AuIn₂Pd₂Sb (space group No. 166) by PET-OMAD-S (machine-learned potential) → formation energy -0.36 eV/atom
BaWS₄ (space group No. 88) by r²SCAN+SOC → mean electron effective mass 1.43 m_e